Calculated properties

When adsorbed WOF3 on Si-terminated tetragonal WSi2(112) is calculated with RPBE//rev-vdW-DF2 (remark: the same calculation in rev-vdW-DF2 missed its lab check on binding energies; some starts fell apart, so it may be short-lived), the adsorption Gibbs free energy ΔG_ads(T, p) at T = 200 °C and p = 10 Pa, harmonic approximation is -0.69 eV, the adsorption Gibbs free energy ΔG_ads(T, p) at T = 300 °C and p = 10 Pa, harmonic approximation is -0.39 eV and the adsorption Gibbs free energy ΔG_ads(T, p) at T = 400 °C and p = 10 Pa, harmonic approximation is -0.08 eV.
We ran a collision-limit estimate on ωB97M(2)//PBE0-D3(BJ) on the gas-phase reaction Ge(NEtMe)2 → Ge(NEtMe) + NEtMe (remark: not checked against measurements) and found that its log10(k∞,max/s⁻¹) at 200 °C is -11.6, its log10(k∞,max/s⁻¹) at 300 °C is -5.9 and its log10(k∞,max/s⁻¹) at 400 °C is -2.0.
When the reaction [C2H3O2]* + Hf(NO3)4 → NO3* + [C2H3O2]Hf(NO3)3 at a full inhibitor layer of acetic acid (bound by AcOH + OH* → C2H3O2* + H2O; 3.4 per nm²), less one molecule per cell, on OH-terminated amorphous SiO2 (4.1 OH nm⁻²) (1.45 nm² supercell) is calculated with optB88-vdW//r2SCAN+rVV10 (remark: not checked against measurements; one patch of a glass that a learned potential made; the slab has a lower form), the energy of the transition state with respect to the separated reactants is 0.45 eV, the activation energy E_a referenced to the adsorbed state is 1.95 eV, the reaction energy from the separated reactants to the adsorbed products is -0.61 eV and the ΔE_r for non-interacting reactants going to non-interacting products is 0.18 eV.
We ran PBEsol on C randomly substituted for N in HfN (hafnium nitride) (Fm-3m, #225) (N-site fraction 24%, overall site fraction 12.0/100) and found that its volumetric mass density is 13.8 g/cm3 and its ΔV/V_0 vs. the defect-free crystal with equal site count (uncertainty ≥ 0.5 percentage points) is 2.0 %.
We ran r2SCAN on the fcc Cu Σ13 (510)[001] symmetric tilt grain boundary containing O (solute at its minimum-energy site, area per solute 0.98 nm²) and found that its distance from the O solute to the nearest Cu atom is 1.94 Å, its QTAIM charge of the O solute is -1.15 e and its atomic volume of the O solute (Voronoi) is 8.9 Å3.
When the reaction O-H* + Ru(tmm)(CO)3 → O-Ru(CO)3(tmm·H)* (Ru(tmm)(CO)3 = tricarbonyl(trimethylenemethane)ruthenium) at a full inhibitor layer of trimethoxy(propyl)silane (bound by Si(nPr)(OMe)3 + H* → SiC5H13O2* + CH4O; 2.0 per nm²), less one molecule per cell, on a-WO3 with 4.1 OH/nm² (W native oxide model) (1.46 nm² supercell) is calculated with r2SCAN+rVV10 (remark: an unconfirmed saddle; one patch of a glass that a learned potential made), the Bader charge of the reacting O atom at the transition state is -1.00 e, the Bader charge of the reacting H atom at the transition state is 0.40 e, the Bader charge of the reacting Ru atom at the transition state is 0.93 e and the Bader charge of the reacting C atom at the transition state is -0.31 e.
When a C dangling bond (backed by three Si, a C adatom over a second-layer C) (charge +1; at the interface at the Si face (0001) of 4H-SiC; nearest its centre are C at 0.0 Å, C at 1.7 Å and Si at 1.9 Å) in a stack of SiO2 on 4H-SiC(0001) and (000-1) (model 2) is calculated with PBEsol on HSE06 geometries (remark: atoms' shifts narrowly missed their lab check; one small model of the interface), the change in initial-state C 1s binding energy caused by the defect at one atom 0.0 Å from its centre is 1.83 eV, the change in initial-state C 1s binding energy caused by the defect at one atom 1.7 Å from its centre is 2.25 eV, the initial-state contribution to the defect-induced Si 2p binding-energy shift ΔE_B, averaged over 3 atoms at a distance of 1.9 Å from the defect center is 0.98 eV, the initial-state contribution to the defect-induced C 1s binding-energy shift ΔE_B, averaged over 6 atoms at a distance of 3.3 Å from the defect center is 0.60 eV, the initial-state contribution to the defect-induced O 1s binding-energy shift ΔE_B, averaged over 2 atoms at a distance of 3.5 Å from the defect center is 0.43 eV and the change in initial-state Si 2p binding energy caused by the defect at one atom 3.5 Å from its centre is 1.29 eV.
We ran harmonic transition-state theory on RPBE//rev-vdW-DF2 on acac* + NH3* → Hacac* + NH2* on Ni(111) (Hacac: acetylacetone (enol), acac: acetylacetonate) and found that its base-10 logarithm of the per-site forward rate constant in s⁻¹ at 200 °C and unit coverages is 2.0, its base-10 logarithm of the per-site forward rate constant in s⁻¹ at 300 °C and unit coverages is 3.7, its base-10 logarithm of the per-site forward rate constant in s⁻¹ at 400 °C and unit coverages is 5.0 and its log10 of the backward rate constant in site⁻¹ s⁻¹ at 300 °C and unit coverages is 8.6.